Computed values

the reaction SiH3CH3* → SiH2CH3* + H* on Co/Si-terminated CoSi(100) by RPBE//rev-vdW-DF2 (remark: not checked against measurements) → reaction energy E_rxn, non-interacting separate adsorbates -0.16 eV
reaction Ru(tmm)* → Ru* + tmm* on Ru/Si-terminated CsCl-type RuSi(110), tmm: trimethylenemethane by harmonic transition-state theory on RPBE//rev-vdW-DF2 → log10 k_fwd (s⁻¹) at 200 °C -8.7, log10 k_fwd (s⁻¹) at 300 °C -5.0, log10 k_fwd (s⁻¹) at 400 °C -2.3, log10 of the reverse rate constant in s⁻¹ at 300 °C, per site at unit coverages 2.8
bare Co(0001), surface Co atom (bonded to H and 9 Co, and to Ge of the adsorbate; 0.1 Å above the adsorbate-free surface's top heavy atom; one of 3 alike) beside reacted GeH4 (split into GeH (on Co) and 3 × H (on Co)), coverage 1.19 per nm² by r2SCAN ΔSCF on r2SCAN+rVV10 geometries (remark: its lab check passed, but had no case like this; its calibration, in a metal, may not carry over; other products may be lower; about the mean of a spin-split line) → binding energy of the Co 2p3/2 photoemission line (zero at the Fermi level, calibrated using one measured line) 778.38 eV
Y₂Ru₃Ge₅ (space group Ibam, no. 72), r2SCAN-optimized geometry with lattice parameters c < a < b by LAK + Boltzmann transport with a constant relaxation time (remark: the same calculation in r2SCAN missed its lab check on Hall coefficients for a constant mean free path; the mean Hall coefficient's sign depends on the scattering that is assumed; so anisotropic that a polycrystal's value can lie far from the mean) → initial slope dρ_H/dB of the ordinary Hall resistivity for B ∥ a at 295 K (negative if electron-like) 6.95 ×10⁻¹⁰ m³/C, low-field ordinary Hall constant at 295 K for a field applied along the b direction (positive if hole-like) 10.7 ×10⁻¹⁰ m³/C, R_H (ordinary, B → 0, B ∥ c, T = 295 K, negative if electron-like) 8.61 ×10⁻¹⁰ m³/C, directionally averaged low-field Hall coefficient R_0 at T = 295 K 8.74 ×10⁻¹⁰ m³/C
the gas-phase ion-pair formation e⁻ + ZnMe(CH2tBu) → ZnMe⁻ + CH2tBu⁺ (rearranged) + e⁻ by PBE0-D3(BJ)//ωB97X-D3(BJ) (remark: not checked against measurements) → thermochemical threshold E_th(0 K) 8.55 eV
low-density amorphous InGaZnO₄ (5.24 g/cm³), O atom (neighbours Zn at 1.88 Å (which has 4 O), Zn at 1.93 Å (4 O), In at 2.01 Å (5 O); 2.99 Å from the defect) at an O vacancy holding one H (charge +1; as H on metal; the missing O was bonded to 2 In and 2 Zn; nearest metals In at 2.2 Å, Zn at 2.3 Å, Zn at 3.2 Å, In at 3.3 Å and Ga at 3.5 Å) by HSE06 ΔSCF on r2SCAN geometries (remark: not checked against measurements; a learned potential made the glass; includes a lasting rearrangement of the glass; without the cell's charged background, about 0.2 eV higher per unit of positive charge) → E_B(O 1s) − ⟨E_B(O 1s, defect-free film)⟩ -0.66 eV
H–Si(100)(2×1) with one Si–H bond per dimer atom, band of the scissor of CH2 bonded to two C (mixed with the antisymmetric deformation of CH3 bonded to O; one mode per cell) at the reacting site after the step Si-H* + Si(nPr)(OMe)3 → Si-Si(nPr)(OMe)2* + MeOH, 1.2 nm² per periodic cell by rev-vdW-DF2 (remark: the product may have lower forms) → harmonic frequency 1421 1/cm
CF₂O* dissociation to CFO* + F* at the (111) surface of rhodium by harmonic transition-state theory on optB88-vdW//rev-vdW-DF2 (remark: the same calculation in rev-vdW-DF2 missed its lab check on barriers; no saddle was found on the path) → log10 k_fwd (s⁻¹) at 200 °C 12.5, log10 k_fwd (s⁻¹) at 300 °C 12.8, log10 k_fwd (s⁻¹) at 400 °C 13.0, log10 of the reverse rate constant in s⁻¹ at 300 °C, per site at unit coverages 6.8, log10 of the probability of reaction per surface impingement from the gas at 300 °C -0.1
gaseous PbO2⁻, doublet, anion of: lead dioxide by ωB97X-D3(BJ) → net atomic charge of lead in the Hirshfeld scheme 0.12 e, minimum Hirshfeld atomic charge q(O) -0.67 e, most positive O net atomic charge by Hirshfeld partitioning -0.45 e, Hirshfeld atomic spin population of lead 0.02, lowest spin population on an individual oxygen atom from Hirshfeld analysis 0.04, maximum Hirshfeld net spin (α − β) at any one oxygen centre 0.94
amorphous Si₃N₄ bearing 4.3 NH₂ groups and 4.3 NH groups per square nanometer, Si atom (bonded to H and 3 Cl, and to N of the surface) of intact adsorbed SiHCl3, surface coverage 0.86 nm⁻² by HSE06 ΔSCF on r2SCAN+rVV10 geometries (remark: its lab check passed, but had no case like this; one small patch, and a learned potential made the glass; the surface is metastable, as it has a lower form) → binding energy E_b of the silicon 2p3/2 level with respect to the vacuum level of the surface without adsorbates (calibrated to one measured line) 106.95 eV, binding energy offset of the silicon 2p3/2 photoemission peak from the substrate's own peak 1.69 eV
gas-phase dissociation Mn(MeCp)(CO)2 → Mn(MeCp)(CO) + CO by PBE0-D3(BJ)//ωB97X-D3(BJ) (remark: not checked against measurements; a ground state's spin is unsure) → bond dissociation energy (BDE) at 0 K 1.13 eV
α-Ga2O3 (space group R-3c), interstitial Ti by r2SCAN with HSE06 band edges (remark: a lower state may be missing; a further charge may be stable) → lower end of the stable charge-state range 0.00 e
α-Al2O3 (space group R-3c), Sr on Al's site, with the pure elements as reservoirs by r2SCAN with HSE06 band edges (remark: not converged with the cell's size; not checked against measurements) → formation energy with the Fermi level at midgap 4.67 eV, defect charge state q (E_F at midgap) -1 e
the gas-phase dissociative electron attachment e⁻ + BMe(OMe) → B(OMe) + CH3⁻ by ωB97M-V//ωB97X-D3(BJ) (remark: not checked against measurements) → thermochemical threshold E_th(0 K) 2.23 eV
LaRuSi (space group P4/nmm, no. 129), r2SCAN-optimized geometry by HSE06 → ⟨v_F⟩ 4.65 ×10⁵ m/s
wurtzite AlN (space group P63mc), Ga on Al's site next to a vacancy of N, charge -1, atom: N with 3 Al at 1.86 to 1.87 Å and 1 Ga at 2.04 Å, 2.0 Å from the defect by r2SCAN ΔSCF (remark: such values missed their lab check) → N 1s binding energy shift with respect to the pristine bulk -0.86 eV, initial-state contribution to the N 1s core-level shift relative to the perfect crystal -0.51 eV, final-state relaxation contribution to the N 1s BE shift from the perfect-lattice value -0.35 eV
amorphous indium gallium zinc oxide with an atomic ratio of In:Ga:Zn = 1:3:6, In atom (neighbours O at 2.11, 2.12, 2.15 and 2.21 Å; nearest metal Ga at 3.24 Å; 2.31 Å from the defect) with the most spin in its sphere at an O vacancy (charge +1; the missing O was bonded to 3 In and 1 Zn; nearest metals In at 2.3 Å, Zn at 2.5 Å, In at 2.5 Å, In at 2.6 Å and In at 3.0 Å) by r2SCAN (remark: a learned potential made the glass; it may ionize in a larger cell; this form is never the stable one in HSE06) → s-orbital spin population in the atom's PAW sphere 0.094 electrons, p-projected spin density integrated over the atomic PAW sphere 0.033 electrons, d component of the site-projected spin magnetisation (PAW sphere) 0.007 electrons
isolated Ti atom on suspended defect-free single-layer h-BN, strained 4% biaxially in tension, at the energy maximum along the penetration reaction coordinate by r2SCAN+rVV10 → absolute out-of-plane displacement from the sheet mid-plane 0.66 Å, q_Bader(Ti) 1.57 e, Hirshfeld magnetic moment of Ti 1.04 μB, total magnetisation 2 μB, shortest titanium–nitrogen distance 1.85 Å, shortest titanium–boron distance 2.17 Å
gas-phase dissociative electron attachment e⁻ + GaMe2(OSiH3) → GaMe(OSiH3)⁻ + CH3 by ωB97M-V//ωB97X-D3(BJ) (remark: not checked against measurements) → thermochemical threshold E_th(0 K) 1.45 eV
amorphous SiO₂ with 4.1 OH per 100 Å² of surface, reaction [C5H13O2Si]* + Ru(tmm)(CO)3 → [C5H13O2Si]Ru(tmm)(CO)2* + CO (Ru(tmm)(CO)3 = tricarbonyl(trimethylenemethane)ruthenium) at a full inhibitor layer of trimethoxy(propyl)silane (bound by Si(nPr)(OMe)3 + H* → SiC5H13O2* + CH4O; 2.8 per nm²), less one molecule per cell,, in-plane cell area 1.45 nm² by r2SCAN+rVV10 (remark: an unconfirmed saddle; one patch of a glass that a learned potential made; the slab has a lower form) → interatomic distance between the reacting ruthenium and oxygen atoms at the transition state 2.74 Å, interatomic distance between the reacting ruthenium and carbon atoms at the transition state 2.72 Å
Ge-Si bond breaking by HF(aq) in SiGe modeled as a Ge(OH)₂F-SiH₃ cluster, 3 added explicit waters, c(etchant) = 1 mol/L, along the associative path by ωB97M-V/SMD//B3LYP-D4 (remark: this method missed its lab check; the change with temperature is unreliable; ωB97M-V's barriers for Ge and SiGe are far above those from measured etch rates) → Gibbs energy of activation at 80 °C taken as the largest increase from the reactants or any preceding minimum 202.3 kJ/mol, base-10 logarithm of the per-bond Eyring rate in s⁻¹ at 80 °C and an etchant concentration of 1 mol L⁻¹ -17.1
adsorbed IrCl(CO)₃ on Ir(111) by r2SCAN+rVV10//rev-vdW-DF2 (remark: the same calculation in rev-vdW-DF2 missed its lab check on binding energies) → ΔG_ads (harmonic approximation, 200 °C, 10 Pa) -2.52 eV, ΔG_ads (harmonic approximation, 300 °C, 10 Pa) -2.23 eV, ΔG_ads (harmonic approximation, 400 °C, 10 Pa) -1.95 eV
hydroxylated (1̄11) surface of monoclinic ZrO₂ with 4.5 bridging OH groups per nm², C atom (in C3H5O2; bonded to 2 H and 2 C) of reacted EtCOOH (split into C3H5O2 (on Zr) and H (on O)), surface coverage 0.75 nm⁻² by r2SCAN ΔSCF on r2SCAN+rVV10 geometries (remark: not checked against measurements; other products may be lower) → core-level C 1s binding-energy shift (relative to C bonded to 2 H and 2 C in gaseous EtCOOH) -1.56 eV, initial-state part of the C 1s shift (relative to C bonded to 2 H and 2 C in gaseous EtCOOH) -0.30 eV, final-state (screening) part of the C 1s shift (relative to C bonded to 2 H and 2 C in gaseous EtCOOH) -1.26 eV
Ga dangling bond (backed by three N) with added OH near the interface of Al2SiO5 on GaN(0001), 0.8 Å inside GaN from interface 1, Al₂SiO₅/GaN on the (0001) Ga face by HSE06 (remark: one site in one model; the site was built around H, so may be tight; a lower structure may be missing; the passivant also bonds to other atoms; not checked against measurements) → passivation reaction energy (negative if exothermic) exchanging atoms with O2 molecules and H2 molecules (Fermi level at mid-gap of GaN) -2.47 eV, passivation reaction energy (negative if exothermic) from H2O, releasing 1/2 H2 (Fermi level at mid-gap of GaN) 0.14 eV